We ran DFT (PBEsol) on Ni₂TiHfSi₂ [R3m] and found that its elastic constant C33 is 300.8 GPa, its elastic constant C44 is 93.82 GPa, its Poisson's ratio (Hill average) is 0.259, its longitudinal speed of sound in a polycrystal is 6.311 km/s, its transverse speed of sound in a polycrystal is 3.598 km/s and its elastic Debye temperature is 484.8 K.

When Zr2VW3 [P4/mmm] is calculated with DFT (PBEsol), the elastic constant C33 is 257.0 GPa, the elastic constant C44 is 37.48 GPa, the Poisson's ratio (Hill average) is 0.405, the longitudinal speed of sound in a polycrystal is 4.341 km/s, the transverse speed of sound in a polycrystal is 1.737 km/s and the elastic Debye temperature is 228.5 K.

We ran DFT (PBEsol) on CdGeN2 [I-42d] and found that its elastic constant C33 is 191.0 GPa, its elastic constant C44 is 102.8 GPa, its Poisson's ratio (Hill average) is 0.311, its longitudinal speed of sound in a polycrystal is 6.160 km/s, its transverse speed of sound in a polycrystal is 3.227 km/s and its elastic Debye temperature is 456.6 K.

We ran HSE06 hybrid DFT on Ta2W4C3N3 [P3m1] and found that its elastic constant C33 is 918.0 GPa, its elastic constant C44 is 241.8 GPa, its Poisson's ratio (Hill average) is 0.225, its longitudinal speed of sound in a polycrystal is 6.926 km/s, its transverse speed of sound in a polycrystal is 4.124 km/s and its elastic Debye temperature is 621.8 K.

When SnAu₃Sr [P4/nmm] is calculated with DFT (PBEsol), the elastic constant C33 is 132.4 GPa, the elastic constant C44 is 23.10 GPa, the Poisson's ratio (Hill average) is 0.378, the longitudinal speed of sound in a polycrystal is 2.989 km/s, the transverse speed of sound in a polycrystal is 1.323 km/s and the elastic Debye temperature is 155.1 K.

We ran SOGGA11 on Al₅CuRh₄ [P4/mmm] and found that its elastic constant C33 is 239.2 GPa, its elastic constant C44 is 96.92 GPa, its Poisson's ratio (Hill average) is 0.281, its longitudinal speed of sound in a polycrystal is 6.151 km/s, its transverse speed of sound in a polycrystal is 3.395 km/s and its elastic Debye temperature is 472.6 K.

We ran HSE06 hybrid DFT on CaAuP [I-4m2] and found that its elastic constant C33 is 162.8 GPa, its elastic constant C44 is 22.39 GPa, its Poisson's ratio (Hill average) is 0.337, its longitudinal speed of sound in a polycrystal is 4.114 km/s, its transverse speed of sound in a polycrystal is 2.040 km/s and its elastic Debye temperature is 245.6 K.

When Cu₄Pt₅Mo [P4/mmm] is calculated with DFT (PBEsol), the elastic constant C33 is 274.1 GPa, the elastic constant C44 is 119.8 GPa, the Poisson's ratio (Hill average) is 0.329, the longitudinal speed of sound in a polycrystal is 4.699 km/s, the transverse speed of sound in a polycrystal is 2.371 km/s and the elastic Debye temperature is 331.8 K.

We ran DFT (PBEsol) on Zn₃FeLu₄ [P4/mmm] and found that its elastic constant C33 is 109.1 GPa, its elastic constant C44 is 55.64 GPa, its Poisson's ratio (Hill average) is 0.283, its longitudinal speed of sound in a polycrystal is 3.668 km/s, its transverse speed of sound in a polycrystal is 2.018 km/s and its elastic Debye temperature is 250.1 K.

When Ba4Mg3Li [P4/mmm] is calculated with DFT (PBEsol), the elastic constant C33 is 23.83 GPa, the elastic constant C44 is 15.07 GPa and the Poisson's ratio (Hill average) is 0.248.

We ran DFT (PBEsol) on Al₄Co₂RhRu [I4/mmm] and found that its elastic constant C33 is 364.4 GPa, its elastic constant C44 is 135.3 GPa, its Poisson's ratio (Hill average) is 0.242, its longitudinal speed of sound in a polycrystal is 7.159 km/s, its transverse speed of sound in a polycrystal is 4.178 km/s and its elastic Debye temperature is 598.8 K.

When Ru₂MoTi [P4/mmm] is calculated with DFT (PBEsol), the elastic constant C33 is 364.8 GPa, the elastic constant C44 is 120.0 GPa, the Poisson's ratio (Hill average) is 0.318, the longitudinal speed of sound in a polycrystal is 6.428 km/s, the transverse speed of sound in a polycrystal is 3.321 km/s and the elastic Debye temperature is 456.6 K.

We ran r2SCAN meta-GGA on Ti2CoPtSi2 [R3m] and found that its elastic constant C33 is 236.9 GPa, its elastic constant C44 is 25.53 GPa, its Poisson's ratio (Hill average) is 0.396, its longitudinal speed of sound in a polycrystal is 5.441 km/s, its transverse speed of sound in a polycrystal is 2.260 km/s and its elastic Debye temperature is 303.4 K.

We ran r2SCAN meta-GGA on Sr2AuP [R3m] and found that its elastic constant C33 is 52.43 GPa, its elastic constant C44 is 15.13 GPa, its Poisson's ratio (Hill average) is 0.281, its longitudinal speed of sound in a polycrystal is 3.244 km/s, its transverse speed of sound in a polycrystal is 1.789 km/s and its elastic Debye temperature is 187.2 K.

We ran DFT (PBEsol) on Al₃Ir₂Nb [P4/mmm] and found that its elastic constant C33 is 272.8 GPa, its elastic constant C44 is 138.2 GPa, its Poisson's ratio (Hill average) is 0.269, its longitudinal speed of sound in a polycrystal is 5.730 km/s, its transverse speed of sound in a polycrystal is 3.220 km/s and its elastic Debye temperature is 438.8 K.

When IrLiSe₂ [P3̄m1] (at 4 gigapascals) is calculated with r2SCAN meta-GGA, the elastic constant C33 is 91.12 GPa, the elastic constant C44 is 45.37 GPa, the Poisson's ratio (Hill average) is 0.264, the longitudinal speed of sound in a polycrystal is 4.213 km/s, the transverse speed of sound in a polycrystal is 2.384 km/s and the elastic Debye temperature is 305.9 K.

We ran BEEF-vdW on SrBr₂ (strontium dibromide) [R3̄m] and found that its elastic constant C33 is 11.69 GPa, its elastic constant C44 is 2.83 GPa and its Poisson's ratio (Hill average) is 0.298.

We ran DFT (PBEsol) on ZnLi₃Sc₄ [P4/mmm] (constrained to the Sc₄Pd₃Zn lattice) and found that its elastic constant C33 is 84.84 GPa, its elastic constant C44 is 40.29 GPa, its Poisson's ratio (Hill average) is 0.320, its longitudinal speed of sound in a polycrystal is 5.819 km/s, its transverse speed of sound in a polycrystal is 2.994 km/s and its elastic Debye temperature is 384.2 K.

We ran DFT (PBEsol) on HfCs₂ClBr₅ [I4mm] and found that its elastic constant C33 is 17.33 GPa, its elastic constant C44 is 7.51 GPa, its Poisson's ratio (Hill average) is 0.265, its longitudinal speed of sound in a polycrystal is 2.021 km/s, its transverse speed of sound in a polycrystal is 1.144 km/s and its elastic Debye temperature is 116.5 K.

We ran DFT (PBEsol) on MgCaLi₂I₆ [R3] and found that its elastic constant C33 is 38.33 GPa, its elastic constant C44 is 12.18 GPa, its Poisson's ratio (Hill average) is 0.290, its longitudinal speed of sound in a polycrystal is 2.899 km/s, its transverse speed of sound in a polycrystal is 1.577 km/s and its elastic Debye temperature is 164.5 K.

We ran r2SCAN meta-GGA on RbKSnCl6 [I-4] and found that its elastic constant C33 is 17.59 GPa, its elastic constant C44 is 5.45 GPa, its Poisson's ratio (Hill average) is 0.323, its longitudinal speed of sound in a polycrystal is 2.685 km/s, its transverse speed of sound in a polycrystal is 1.374 km/s and its elastic Debye temperature is 149.6 K.

When TiCdRb₂O₄ [I4̄] is calculated with r2SCAN meta-GGA, the elastic constant C33 is 41.33 GPa, the elastic constant C44 is 18.66 GPa, the Poisson's ratio (Hill average) is 0.360, the longitudinal speed of sound in a polycrystal is 3.898 km/s, the transverse speed of sound in a polycrystal is 1.825 km/s and the elastic Debye temperature is 230.9 K.

We ran DFT (PBEsol) on Pd₂TiO₆ [P3̄1m] (constrained to the ZrPd₂O₆ lattice) and found that its elastic constant C33 is 184.4 GPa, its elastic constant C44 is 108.9 GPa, its Poisson's ratio (Hill average) is 0.248, its longitudinal speed of sound in a polycrystal is 6.797 km/s, its transverse speed of sound in a polycrystal is 3.934 km/s and its elastic Debye temperature is 580.2 K.

We ran DFT (PBEsol) on Sc3As2Se [P-3m1] (on the lattice of Sc3As2S) and found that its elastic constant C33 is 167.1 GPa, its elastic constant C44 is 90.27 GPa, its Poisson's ratio (Hill average) is 0.249, its longitudinal speed of sound in a polycrystal is 6.086 km/s, its transverse speed of sound in a polycrystal is 3.516 km/s and its elastic Debye temperature is 435.8 K.

We ran DFT (PBEsol) on Bi₂LiK₂Rb₃ [R3̄m] and found that its elastic constant C33 is 27.63 GPa, its elastic constant C44 is 2.54 GPa and its Poisson's ratio (Hill average) is 0.297.

When Cr₃Ta₅ [P4/mmm] is calculated with DFT (PBEsol), the elastic constant C33 is 348.9 GPa, the elastic constant C44 is 35.65 GPa, the Poisson's ratio (Hill average) is 0.394, the longitudinal speed of sound in a polycrystal is 4.512 km/s, the transverse speed of sound in a polycrystal is 1.888 km/s and the elastic Debye temperature is 256.6 K.

When Ga₂Ir₂La [P4/nmm] is calculated with r2SCAN meta-GGA, the elastic constant C33 is 206.6 GPa, the elastic constant C44 is 39.38 GPa, the Poisson's ratio (Hill average) is 0.366, the longitudinal speed of sound in a polycrystal is 4.164 km/s, the transverse speed of sound in a polycrystal is 1.915 km/s and the elastic Debye temperature is 241.0 K.

We ran r2SCAN meta-GGA on YCa₂Se₃ [P3̄m1] (constrained to the Ca₂YS₃ lattice) and found that its elastic constant C33 is 143.4 GPa, its elastic constant C44 is 82.13 GPa, its Poisson's ratio (Hill average) is 0.274, its longitudinal speed of sound in a polycrystal is 5.813 km/s, its transverse speed of sound in a polycrystal is 3.245 km/s and its elastic Debye temperature is 382.5 K.

When CuNb2Sb3 [P-4m2] is calculated with SOGGA, the elastic constant C33 is 257.6 GPa, the elastic constant C44 is 91.61 GPa, the Poisson's ratio (Hill average) is 0.246, the longitudinal speed of sound in a polycrystal is 5.359 km/s, the transverse speed of sound in a polycrystal is 3.111 km/s and the elastic Debye temperature is 384.6 K.

When Al₅Ag₂Ta [I4/mmm] is calculated with r2SCAN meta-GGA, the elastic constant C33 is 121.0 GPa, the elastic constant C44 is 57.69 GPa, the Poisson's ratio (Hill average) is 0.263, the longitudinal speed of sound in a polycrystal is 5.163 km/s, the transverse speed of sound in a polycrystal is 2.927 km/s and the elastic Debye temperature is 382.5 K.

When MoTaSSe₃ [P3̄m1] (at 8 gigapascals) is calculated with r2SCAN+D3(BJ), the elastic constant C33 is 161.4 GPa, the elastic constant C44 is 28.46 GPa and the Poisson's ratio (Hill average) is 0.285.

We ran HSE06 hybrid DFT on AlZn₂LiSe₄ [I4̄] and found that its elastic constant C33 is 74.14 GPa, its elastic constant C44 is 32.33 GPa, its Poisson's ratio (Hill average) is 0.294, its longitudinal speed of sound in a polycrystal is 4.423 km/s, its transverse speed of sound in a polycrystal is 2.388 km/s and its elastic Debye temperature is 279.2 K.